Computed values

CCSD(T)//ωB97X-D3(BJ) predicts that the gas-phase dissociation Ti(NMe2)(OH)3 → Ti(NMe2)(OH)2 + OH (remark: not checked against measurements) has a bond dissociation energy at 0 K of 4.70 eV.

rev-vdW-DF2 gives an ordered monolayer of the carboxylic acid C13H26O2 (R-COOH → RCOO* + H*, R = dodecyl, H* on a surface anion) on bare GaN(10-10) (2.43 molecules per nm², 2 per cell) (remark: this kind of calculation missed its lab check; such changes were mostly too negative) a work function shift ΔΦ on coating (vacuum-level step, excluding band bending) of -1.07 eV.